VCo3Be2 (No. 51) by r2SCAN → mean atomic volume 9.7 A^3/atom
Na5Cd2InZr2O10 (No. 5) by the Wannier-Mott model (on r2SCAN's masses and permittivity) (remark: by the Wannier-Mott model) → computed exciton binding energy included in the optical gap 0.37 eV
CaMgSi (No. 216) by r2SCAN → K_0 46 GPa
SiI4 (I-42m) by diffusion Monte Carlo on cohesion (with LDA's fixed nodes, against r2SCAN) → DMC correction to E_coh 0.09 eV per atom
KLi3Ti2F12 (P312) by HSE06 → computed minimum direct band gap 6.33 eV
In2GeSe (No. 122) by r2SCAN+rVV10 → formation energy from the elements -0.31 eV per atom
YSiB (No. 187) by r2SCAN → formation energy from the elements -0.72 eV per atom
LiYMo3O8 (No. 156) by r2SCAN+rVV10 → ρ_calc 5.72 g/cc, energy above the lowest-energy combination of other phases -23 meV per atom, E_coh 6.16 eV per atom; vs observed: density 5.72 g/cm³ (powder)
SbAs (No. 166), start: HSE06 by G₀W₀@HSE06 with spin-orbit coupling → G0W0 class margin 0.52 eV, E_inv (G0W0, negative for inverted bands) -2.05 eV, lasting inversion energy from one-shot GW -0.52 eV
Cr4NbW2O14 (No. 102) by r2SCAN+U → formation energy from the elements -2.42 eV per atom
NiFeAl2S5 (P2/m) by r2SCAN+rVV10 → ρ_calc 3.61 g/cc, energy above the lowest-energy combination of other phases 28 meV per atom, E_coh 4.54 eV per atom
TiNb4Te8 (P63/mmc) by r2SCAN+rVV10 → computed E_gap 0.00 eV
ZnScNb2N5 (No. 10) by r2SCAN → formation energy from the elements -1.15 eV per atom
GeO2 (No. 87) by r2SCAN → shear modulus 62 GPa, elastic modulus (E) 162 GPa; vs observed: GeO2 (amorphous): Young's modulus 43 GPa; GeO2 (amorphous, vitreous): shear modulus 18.1 GPa (298 K)
Fe12O15(OH)6·H2O (No. 5) by r2SCAN+U+rVV10 → shear modulus 34 GPa, elastic modulus (E) 90 GPa
MnHf2TaN5 (No. 36) by r2SCAN → formation energy from the elements -1.40 eV per atom